DFT results

HSE06 on r²SCAN+rVV10 geometries predicts that P42/nmc ZrO₂ containing 6.25 cation% La, 6.25 cation% Ga and compensating vacancies on 3.12% of O sites (zero pressure, one Zr₂₈La₂Ga₂O₆₂ SQS) (remark: not checked against measurements) has a theoretical energy band gap (counting any defect levels) of 5.5 eV. rev-vdW-DF2 predicts that a single In-for-Nb substitution 1.2 Å under the terminating Si plane of NbSi₂(101̄2) (indium relaxes away from the ideal site) (remark: this method missed its lab check on pure metals) has a reaction energy of In-for-Nb substitution by InH₃ gas, with 3/2 H₂(g) and solid Nb as by-products of -0.73 eV and an E_segr from a like site at 4.1 Å depth to this site (negative if exothermic) of -2.80 eV.